First-principles data

Ti6NbBi (space group Amm2) by DFT-r2SCAN -> lattice parameter a 4.537 angstrom, lattice parameter b 6.730 angstrom, c lattice constant 9.474 angstrom